DFT results

## single Ru atom on a suspended 1T-PtSe2 monolayer containing a single Pt vacancy, at the top of the penetration barrier
r2SCAN+rVV10 results
z coordinate relative to the sheet's mid-plane: 2.19 Å
Ru Bader charge: 0.41 e
Hirshfeld spin moment of Ru: 1.73 μ_B
net spin magnetization: 2 μ_B
shortest Ru–Se interatomic distance: 2.25 Å
shortest Ru–Pt interatomic distance: 2.65 Å

## gas-phase reaction WF6 + Si(OH)2(OSiH3)2 → W(OSi(OH)(OSiH3)2)F5 + HF, second reactant: a molecular model of a geminal silanol; surface modeled: silica
transition-state theory with Eckart tunneling on ωB97M-V//ωB97X-D3(BJ) results
remark: not checked against measurements
decadic logarithm of the reaction rate constant in cm³ per molecule per second at 100 °C in the high-pressure limit: -23.5
decadic logarithm of the reaction rate constant in cm³ per molecule per second at 200 °C in the high-pressure limit: -21.9
decadic logarithm of the reaction rate constant in cm³ per molecule per second at 300 °C in the high-pressure limit: -20.9
decadic logarithm of the reaction rate constant in cm³ per molecule per second at 400 °C in the high-pressure limit: -20.1

## amorphous In-Ga-Zn oxide (In:Ga:Zn = 3:1:2), In atom (bonded to 5 O at 2.07 to 2.23 Å) (the lower in coupling of 2 such), defect-free, quenched sample 2
r2SCAN results
remark: such values missed their lab check, which had only other elements; a learned potential made the glass
¹¹⁵In NQCC (C_Q): -246 MHz
EFG tensor asymmetry: 0.71

## binding of C3H2O4²⁻ to [In(C3H2O4)(H2O)4]⁺ in water to give [In(C3H2O4)2(H2O)2]⁻ and 2 H2O, ligand, in any protonation state: malonate
PBE0-D3(BJ)/SMD//B3LYP-D4 with 12 explicit outer waters results
remark: the same calculation in ωB97M-V/SMD missed its lab check; the method's mean absolute error on like measurements is 2.2 log units
log K for binding at 25 °C: 6.9